Computed values

Calculations on Bi2SnGa [P4/mmm, no. 123] with r2SCAN+rVV10 yield an interband part of Im ε(ω) at a photon energy of 0.5 eV of 107, an interband part of Im ε(ω) at a photon energy of 0.75 eV of 74, an interband part of Im ε(ω) at a photon energy of 1 eV of 48, an interband part of Im ε(ω) at a photon energy of 1.25 eV of 49, an interband part of Im ε(ω) at a photon energy of 1.5 eV of 43 and an interband part of Im ε(ω) at a photon energy of 2 eV of 32.

With DFT (r2SCAN), we obtain for OsAc3Li2O9 [P-3m1, no. 164] an actinium 6d density of states at the Fermi energy per eV per actinium atom of 0.060, an actinium 5f density of states at the Fermi energy per eV per actinium atom of 0.019, an osmium 5d density of states at the Fermi energy per eV per osmium atom of 1.75 and an oxygen 2p density of states at the Fermi energy per eV per oxygen atom of 0.24.